Task: estimate the r2SCAN result for CdGa<sub>7</sub>Al<sub>7</sub>PbAs<sub>16</sub>(001) [C2] (remark: may be polar).
Answer: E<sub>surf</sub> 0.74 J/m²

Task: estimate the r2SCAN result for RbGaC<sub>9</sub>Te<sub>2</sub>(001) [Fmmm].
Answer: E<sub>surf</sub> 0.03 J/m²

Q: What does r2SCAN give for tungsten hemiboride(112) [I4/mcm]?
A: The E<sub>surf</sub> is 3.55 J/m².

Task: estimate the r2SCAN result for the (001) surface of DyVO4 [I41/a].
Answer: E<sub>surf</sub> 0.87 J/m²

Task: estimate the r2SCAN result for LiCuAl(0001) [P3m1].
Answer: E<sub>surf</sub> 0.80 J/m²

Task: estimate the r2SCAN result for the (011) surface of LaZr2N4 [Pnma].
Answer: E<sub>surf</sub> 1.06 J/m²

Task: estimate the r2SCAN result for Zr<sub>3</sub>NS<sub>4</sub>(0001) [R-3m].
Answer: E<sub>surf</sub> 0.04 J/m²

Q: What does r2SCAN give for niobium oxide phosphate(110) [Pna2<sub>1</sub>]?
A: The E<sub>surf</sub> is 1.06 J/m².

Q: What does r2SCAN give for C15 PrPt<sub>2</sub>(331)?
A: The E<sub>surf</sub> is 1.47 J/m².

Q: What does r2SCAN+rVV10 give for BaY<sub>4</sub>Sn<sub>4</sub>Se(001) [Pmmn]?
A: The E<sub>surf</sub> is 0.43 J/m².

Task: estimate the r2SCAN result for Y<sub>3</sub>Ni<sub>2</sub>RhSb<sub>3</sub>(100) [I-4m2] (nonmagnetic calculation).
Answer: E<sub>surf</sub> 1.27 J/m²

Task: estimate the r2SCAN+rVV10 result for the (010) surface of LiGaSe2 [Pna21].
Answer: E<sub>surf</sub> 0.51 J/m²

Task: estimate the r2SCAN+rVV10 result for CaY<sub>3</sub>ZnInSe<sub>8</sub>(010) [Pmc2<sub>1</sub>].
Answer: E<sub>surf</sub> 0.74 J/m²

Task: estimate the r2SCAN result for the (20-1) surface of Fe7Co4Ga [P-1].
Answer: E<sub>surf</sub> 2.42 J/m²

Q: What does r2SCAN+rVV10 give for the (111) surface of Na5WSbSe8 [Pnc2]?
A: The E<sub>surf</sub> is 0.27 J/m².

Task: estimate the r2SCAN+rVV10 result for Cs<sub>2</sub>PtTe<sub>2</sub>(110) [Immm].
Answer: E<sub>surf</sub> 0.29 J/m²